Formula & Symmetry & Method & Work function [eV] \\
\hline
orthorhombic GdCrB4 (211) surface & Pbam, no. 55 & r2SCAN+rVV10 & 4.0 \\
cubic Laves phase HfCo2 (331) surface & - & r²SCAN & 3.9 \\
monoclinic TiTa2C2 (10-1) surface & C2/c, no. 15 & r²SCAN & 4.0 \\
monoclinic Th3B2C3 (011) surface & P2/m, no. 10 & r²SCAN & 2.8 \\